First-principles data

1. hexagonal NbBiC2 (space group P63mc): PBE+D3(BJ) electron effective mass 0.46 m_0
2. tetragonal CdSnSe2 (space group P4/mmm), +2.4% [001] uniaxial strain: DFT (r2SCAN) average transverse strain -0.402 %
3. rutile SnO2 (space group P42/mnm), 8 GPa: LDA (VWN) directionally averaged hole effective mass (harmonic mean) 1.381 m_0
4. cubic AlFe2Mo (space group Fm-3m): DFT (LDA) calculated VBM–CBM gap 0.0 eV
5. B3 AgBr, (001) biaxial strain, ε∥ = +1.5%, ε⊥ = 0: GW (G0W0@PBE) calculated direct band gap 2.467 eV; vs experimental value: unstrained AgBr (phase not stated): smallest direct gap = 4.44 eV (4.2 K, exciton peak plus binding energy, optical absorption)
6. orthorhombic Ga2BAs3 (space group Imm2): PET-MAD-S 1.6 (machine-learned potential) formation energy from the elements -0.2 eV/atom
7. cubic ZrHfSr2O6 (space group Fm-3m), 10 GPa: r2SCANh calculated direct band gap 5.072 eV
8. tetragonal Zn4GeSiO8 (space group I-4), under +3.6% shear between [001] and [100]: DFT (LDA) electron effective mass 0.30 m_0
9. rhombohedral FeLa2LiO6 (space group R-3), (0001) biaxial strain, ε = +2.4%: DFT-PBEsol electron effective mass 1.17 m_0
10. tetragonal VTaC2 (space group P4/mmm): MACE-MPA-0 (machine-learned potential) lowest ω_opt(Γ) (< 0 if imaginary) 160.2 cm-1
11. orthorhombic MoSnO4F2 (space group Pmmm), 4 GPa: DFT-PBE V/N 15 Å^3/atom
12. δ-WN (space group P-6m2), (0001) biaxial strain, ε = -2.25%: AM05 calculated VBM–CBM gap 0.0 eV